Simulation summary

At the r2SCAN+rVV10 level, an N atom (bonded to 2 C and Zr, and to Ga of the surface) of intact adsorbed Zr(NMe2)4 on amorphous InGaZnO₄ with a surface OH density of 6.9 nm⁻² (areal coverage of 0.86 per square nanometer) (remark: one small patch, and a learned potential made the glass; the surface is metastable, as it has a lower form; at best metastable, as a reacted form is lower) shows a distance from N to its nearest bonded C neighbour of 1.46 Å, a N-C bond length (max) of 1.47 Å, a bonded N–Zr distance of 2.27 Å, a r(N_ads–Ga_surf) of 2.00 Å and a height relative to the topmost heavy atom of the surface before adsorption of 1.1 Å.
At the r2SCAN+rVV10 level, an N atom (in C4H11NSi; bonded to 2 C and Si) of the adsorbed product of the step N-SiH2(NEt2)* + H → N-SiH2(NEtCHMe)* + H2 (earlier: SiH2(NEt2)2 binds at N-H and loses NEt2 as HNEt2) on β-Si₃N₄(0001) slab terminated by 6.0 NH₂ and 6.0 NH per square nanometer of surface (areal coverage of 0.67 per square nanometer) (remark: the product may have lower forms) shows a distance from N to its nearest bonded C neighbour of 1.40 Å, a N-C bond length (max) of 1.46 Å, a bonded N–Si distance of 1.75 Å and a height relative to the topmost heavy atom of the surface before adsorption of 2.3 Å.
According to r2SCAN+rVV10, an N atom (bonded to 2 C and Hf) of intact adsorbed HfCp(NMe2)3 on amorphous HfO2 with 6.7 OH per nm² (coverage 0.84 per nm²) (remark: one small patch, and a learned potential made the glass; at best metastable, as a reacted form is lower; a bond of the surface opens) has a distance from N to its nearest bonded C neighbour of 1.44 Å, a N-C bond length (max) of 1.45 Å, a bonded N–Hf distance of 2.10 Å and a height relative to the topmost heavy atom of the surface before adsorption of 3.3 Å.
According to r2SCAN+rVV10, an N atom (bonded to 2 C and Al, and to Si of the surface; one of 2 alike) of intact adsorbed Al(NMe2)3 on bare Si(100), with buckled dimers (p(2×2)) (coverage 0.85 per nm²) has a distance from N to its nearest bonded C neighbour of 1.48 Å, a N-C bond length (max) of 1.49 Å, a bonded N–Al distance of 2.08 Å, a r(N_ads–Si_surf) of 1.90 Å and a height relative to the topmost heavy atom of the surface before adsorption of 1.5 Å.